thermal TiSi ALD on Si-terminated TiSi(210) (b < c < a) using a TiCl4/SiH3Cl pulse sequence (doses: 10 Pa for 2 s then 100 Pa for 10 s, with 5 s purges) was studied in a mean-field microkinetic model on optB88-vdW//rev-vdW-DF2 (worse than guessing on published processes) (remark: this model missed its lab check; no growth of TiSi; that may be false, as this functional puts deposition too far uphill), where its net Si growth per cycle at 100 °C equals 0.00 atoms/nm², its net Ti growth per cycle at 100 °C equals 0.00 atoms/nm², its net Si growth per cycle at 200 °C equals 0.00 atoms/nm², its net Ti growth per cycle at 200 °C equals 0.00 atoms/nm², its net Si growth per cycle at 300 °C equals 0.00 atoms/nm² and its net Ti growth per cycle at 300 °C equals 0.00 atoms/nm².